Computed values

Task: estimate the DFT-r2SCAN result for a Zn atom (bonded to 5 O; 3.24 Å from the defect) at interstitial H (charge -1; as H on metal; nearest metals In at 1.8 Å, Ga at 2.2 Å, Zn at 2.6 Å, Zn at 2.7 Å and Ga at 2.9 Å) in amorphous In-Ga-Zn oxide (In:Ga:Zn = 5:1:6) (remark: not checked against measurements; a learned potential made the glass; usually not the lowest form at this charge; without the cell's charged background, about 0.2 eV higher per unit of positive charge; with the core hole its sign may differ).
Answer: initial-state ΔBE(Zn 1s) vs. the Zn mean in the defect-free film 0.10 eV and initial-state zinc 1s core-electron binding energy minus that of the same atom without the defect -0.02 eV

Task: estimate the DFT-r2SCAN result for a Zn atom (bonded to 4 O; 3.81 Å from the defect) at interstitial H (charge -1; as H on metal; nearest metals Zn at 1.7 Å, Zn at 1.8 Å, Zn at 2.2 Å, Zn at 2.7 Å and Zn at 2.7 Å) in a-InZnO (In:Zn = 1:5) (remark: not checked against measurements; a learned potential made the glass; usually not the lowest form at this charge; without the cell's charged background, about 0.2 eV higher per unit of positive charge; with the core hole its sign may differ).
Answer: initial-state ΔBE(Zn 1s) vs. the Zn mean in the defect-free film -0.43 eV and initial-state zinc 1s core-electron binding energy minus that of the same atom without the defect -0.10 eV

Task: estimate the DFT-r2SCAN result for a Zn atom (neighbours O at 1.96, 2.07 and 2.09 Å; H at 1.67 Å; nearest metal Zn at 2.84 Å; 1.67 Å from the defect) at an O vacancy holding one H (charge -1; as H on metal; the missing O was bonded to 3 In and 1 Zn; nearest metals In at 1.6 Å, In at 2.0 Å, Zn at 2.3 Å, In at 2.7 Å and In at 3.6 Å) in amorphous In-Zn oxide (In:Zn = 1:3) (remark: not checked against measurements; a learned potential made the glass; it may ionize in a larger cell; metals trap two of the electrons, and in HSE06 such forms are almost never as stable as charge +1; without the cell's charged background, about 0.2 eV higher per unit of positive charge; with the core hole its sign may differ).
Answer: initial-state ΔBE(Zn 1s) vs. the Zn mean in the defect-free film 0.25 eV and initial-state zinc 1s core-electron binding energy minus that of the same atom without the defect 0.05 eV

Task: estimate the DFT-r2SCAN result for a Zn atom (bonded to 4 O and 1 H; to 5 O without the defect; 2.14 Å from the defect) at an O vacancy holding one H (charge +1; as H on metal; the missing O was bonded to 2 In and 2 Zn; nearest metals Zn at 2.2 Å, Zn at 2.3 Å, In at 2.3 Å, In at 2.6 Å and In at 3.0 Å) in a-InZnO (In:Zn = 2:1) (remark: not checked against measurements; a learned potential made the glass; without the cell's charged background, about 0.2 eV higher per unit of positive charge; with the core hole its sign may differ).
Answer: initial-state ΔBE(Zn 1s) vs. the Zn mean in the defect-free film 0.29 eV and initial-state zinc 1s core-electron binding energy minus that of the same atom without the defect 0.48 eV

Q: What does DFT-r2SCAN give for a Zn atom (bonded to 5 O; 3.56 Å from the defect) at interstitial H (charge -1; as H on metal; nearest metals Zn at 1.7 Å, Zn at 1.7 Å, Zn at 2.2 Å, Zn at 2.8 Å and Zn at 3.4 Å) in a-GaZnO (Ga:Zn = 1:5) (remark: not checked against measurements; a learned potential made the glass; usually not the lowest form at this charge; without the cell's charged background, about 0.2 eV higher per unit of positive charge; with the core hole its sign may differ)?
A: The initial-state ΔBE(Zn 1s) vs. the Zn mean in the defect-free film is -0.23 eV and the initial-state zinc 1s core-electron binding energy minus that of the same atom without the defect is 0.16 eV.

Q: What does DFT-r2SCAN give for a Zn atom (bonded to 4 O; 2.57 Å from the defect) at an O vacancy with one H 2.6 Å away (charge -1; as H on metal; the missing O was bonded to 2 In and 1 Zn; the metals nearest to the vacant site are In at 1.5 Å, In at 1.9 Å, Zn at 3.3 Å, Zn at 3.4 Å and Zn at 3.5 Å) in InGaZnO4 in a low-density amorphous state at 5.53 g/cm³ (remark: not checked against measurements; a learned potential made the glass; the structure isn't a minimum in HSE06; metals trap two of the electrons, and in HSE06 such forms are almost never as stable as charge +1; without the cell's charged background, about 0.2 eV higher per unit of positive charge; with the core hole its sign may differ)?
A: The initial-state ΔBE(Zn 1s) vs. the Zn mean in the defect-free film is 0.30 eV and the initial-state zinc 1s core-electron binding energy minus that of the same atom without the defect is 0.12 eV.

Task: estimate the DFT-r2SCAN result for a Zn atom (bonded to 5 O; 3.11 Å from the defect) at interstitial H (charge +1; as a hydroxyl; nearest metals In at 2.5 Å, In at 2.6 Å, Zn at 2.6 Å, In at 2.7 Å and Zn at 2.7 Å) in amorphous In-Ga-Zn oxide (In:Ga:Zn = 5:1:3) (remark: not checked against measurements; a learned potential made the glass; without the cell's charged background, about 0.2 eV higher per unit of positive charge; with the core hole its sign may differ).
Answer: initial-state ΔBE(Zn 1s) vs. the Zn mean in the defect-free film 0.10 eV and initial-state zinc 1s core-electron binding energy minus that of the same atom without the defect 0.09 eV

Task: estimate the DFT-r2SCAN result for a Zn atom (with a share of the trapped electrons; neighbours O at 1.98, 2.03 and 2.19 Å; nearest metal Zn at 2.60 Å; 1.46 Å from the defect) at an O vacancy with one H 2.9 Å away (charge -1; as H on metal; the missing O was bonded to 4 Zn; the metals nearest to the vacant site are Zn at 1.5 Å, Zn at 1.6 Å, Zn at 1.8 Å, Zn at 2.3 Å and Zn at 3.2 Å) in a-InZnO (In:Zn = 1:2) (remark: not checked against measurements; a learned potential made the glass; it may ionize in a larger cell; metals trap two of the electrons, and in HSE06 such forms are almost never as stable as charge +1; without the cell's charged background, about 0.2 eV higher per unit of positive charge; with the core hole its sign may differ).
Answer: initial-state ΔBE(Zn 1s) vs. the Zn mean in the defect-free film 0.62 eV and initial-state zinc 1s core-electron binding energy minus that of the same atom without the defect 0.94 eV

Q: What does DFT-r2SCAN give for a Zn atom (bonded to 4 O; 3.02 Å from the defect) at two interstitial H from a split H2 (charge 0; as one H on metal and a hydroxyl; the metals nearest to either H are Zn at 1.6 Å, Zn at 2.5 Å, In at 2.6 Å, In at 2.6 Å and In at 2.8 Å) in amorphous mixed oxide of indium, gallium and zinc in the atomic proportions 1:1:2 (remark: not checked against measurements; a learned potential made the glass; with the core hole its sign may differ)?
A: The initial-state ΔBE(Zn 1s) vs. the Zn mean in the defect-free film is -0.09 eV and the initial-state zinc 1s core-electron binding energy minus that of the same atom without the defect is -0.17 eV.

Q: What does DFT-r2SCAN give for a Zn atom (bonded to 4 O; 3.71 Å from the defect) at an O vacancy holding two H (charge +2; as one H on metal and a hydroxyl; the missing O was bonded to 3 In; nearest metals In at 1.9 Å, In at 2.3 Å, In at 2.7 Å, Zn at 3.3 Å and Zn at 3.4 Å) in a-InZnO (In:Zn = 1:1) (remark: not checked against measurements; a learned potential made the glass; includes a lasting rearrangement of the glass; without the cell's charged background, about 0.2 eV higher per unit of positive charge; with the core hole its sign may differ)?
A: The initial-state ΔBE(Zn 1s) vs. the Zn mean in the defect-free film is 0.03 eV and the initial-state zinc 1s core-electron binding energy minus that of the same atom without the defect is -0.33 eV.

Task: estimate the DFT-r2SCAN result for a Zn atom (neighbours O at 1.90, 1.98, 2.03 and 2.04 Å; nearest metal Zn at 2.69 Å) in amorphous mixed oxide of indium, gallium and zinc in the atomic proportions 1:3:6 (quenched, defect-free, sample ID 7) (remark: not checked against measurements; a learned potential made the glass).
Answer: initial-state ΔBE(Zn 1s) vs. the Zn mean in the defect-free film 0.45 eV

Q: What does DFT-r2SCAN give for a Zn atom (bonded to 4 O; 3.53 Å from the defect) at interstitial H (charge -1; as a hydroxyl; nearest metals Ga at 2.3 Å, In at 2.5 Å, Ga at 2.5 Å, In at 2.6 Å and In at 2.9 Å) in amorphous mixed oxide of indium, gallium and zinc in the atomic proportions 3:2:1 (remark: not checked against measurements; a learned potential made the glass; metals trap two of the electrons, and in HSE06 such forms are almost never as stable as charge +1; includes a lasting rearrangement of the glass; without the cell's charged background, about 0.2 eV higher per unit of positive charge; with the core hole its sign may differ)?
A: The initial-state ΔBE(Zn 1s) vs. the Zn mean in the defect-free film is 0.20 eV and the initial-state zinc 1s core-electron binding energy minus that of the same atom without the defect is -0.02 eV.

Task: estimate the DFT-r2SCAN result for a Zn atom (bonded to 4 O; to 5 O without the defect; 2.53 Å from the defect) at interstitial H (charge -1; as H on metal; nearest metals Zn at 1.7 Å, Zn at 1.7 Å, Zn at 2.5 Å, Zn at 2.7 Å and In at 3.0 Å) in amorphous In-Ga-Zn oxide (In:Ga:Zn = 2:1:3) (remark: not checked against measurements; a learned potential made the glass; usually not the lowest form at this charge; includes a lasting rearrangement of the glass; without the cell's charged background, about 0.2 eV higher per unit of positive charge; with the core hole its sign may differ).
Answer: initial-state ΔBE(Zn 1s) vs. the Zn mean in the defect-free film 0.34 eV and initial-state zinc 1s core-electron binding energy minus that of the same atom without the defect 0.57 eV

Task: estimate the DFT-r2SCAN result for a Zn atom (neighbours O at 1.95, 2.01 and 2.08 Å; H at 1.63 Å; nearest metal Zn at 2.64 Å; 1.63 Å from the defect) at an O vacancy holding one H (charge +1; as H on metal; the missing O was bonded to 1 Ga and 3 Zn; nearest metals Zn at 1.9 Å, Zn at 1.9 Å, Ga at 2.4 Å, Zn at 3.0 Å and Ga at 3.4 Å) in amorphous mixed oxide of indium, gallium and zinc in the atomic proportions 1:3:2 (remark: not checked against measurements; a learned potential made the glass; without the cell's charged background, about 0.2 eV higher per unit of positive charge; with the core hole its sign may differ).
Answer: initial-state ΔBE(Zn 1s) vs. the Zn mean in the defect-free film 0.94 eV and initial-state zinc 1s core-electron binding energy minus that of the same atom without the defect 0.28 eV

Task: estimate the DFT-r2SCAN result for a Zn atom (bonded to 5 O and 1 H; to 6 O without the defect; 1.98 Å from the defect) at interstitial H (charge -1; as H on metal; nearest metals In at 1.8 Å, Zn at 2.0 Å, Ga at 2.7 Å, In at 2.8 Å and Zn at 2.9 Å) in amorphous mixed oxide of indium, gallium and zinc in the atomic proportions 3:1:2 (remark: not checked against measurements; a learned potential made the glass; usually not the lowest form at this charge; includes a lasting rearrangement of the glass; without the cell's charged background, about 0.2 eV higher per unit of positive charge; with the core hole its sign may differ).
Answer: initial-state ΔBE(Zn 1s) vs. the Zn mean in the defect-free film 0.16 eV and initial-state zinc 1s core-electron binding energy minus that of the same atom without the defect 0.09 eV